Simulation summary

1. 1T'''-MoS2: DD-RSH-CAM with spin-orbit coupling calculated band gap 0.82 eV
2. TaNb3C4 [Pm-3m], spin-orbit: if heavy: derived from Eliashberg theory (on r2SCAN's linear response, with PBEsol's spin-orbit correction) pair-breaking current density in the absence of defects 211 MA/cm²